Simulation summary

Ge2La6S3Se (C2/m, No. 12) by r2SCAN+rVV10 → formation energy per atom -1.97 eV per atom
Ge2InKO6 (C2/c, No. 15) by r2SCAN → formation energy per atom -1.91 eV per atom
TiMoMn4 (F-43m) by r2SCAN → formation energy per atom 0.03 eV per atom
LaP3Rh5 (Cmcm, No. 63) by r2SCAN → formation energy per atom -0.98 eV per atom